DFT results

an As vacancy with added H near the interface of Al2O3 on cation-terminated In0.5Ga0.5As(001), 7.9 Å into the In0.5Ga0.5As from interface 1, the upper cation-terminated (001) face of In0.5Ga0.5As against Al2O3
functional: HISS
remark: one site in one model; not checked against measurements
defect passivation energy with a reservoir of H2 molecules and a mid-gap Fermi level in In0.5Ga0.5As (negative for an exothermic reaction): -0.13 eV

a Si dangling bond (backed by two C and one O) with added H near the interface of SiO2 on 3C-SiC(001), 0.8 Å into the 3C-SiC from interface 2
functional: HSE06
remark: one site in one model; a lower structure may be missing; this method missed its lab check
passivation reaction energy (negative if exothermic) exchanging atoms with H2 molecules (Fermi level at mid-gap of 3C-SiC): -0.38 eV